BaNb2WSe6 (space group P-62m)
functional: GLLB-SC
calculated minimum direct gap minus fundamental gap from GLLB-SC: 0.00 eV

Hg3Te2I2 (space group C2)
functional: GLLB-SC
calculated minimum direct gap minus fundamental gap from GLLB-SC: 0.00 eV

YLiCl4 (space group I41/a, No. 88)
functional: GLLB-SC
calculated minimum direct gap minus fundamental gap from GLLB-SC: 0.05 eV

Pb2CO3I2 (space group P21/c, No. 14)
functional: GLLB-SC
calculated minimum direct gap minus fundamental gap from GLLB-SC: 0.04 eV

Rb2HfSe3 (space group C2/c)
functional: GLLB-SC
calculated minimum direct gap minus fundamental gap from GLLB-SC: 0.00 eV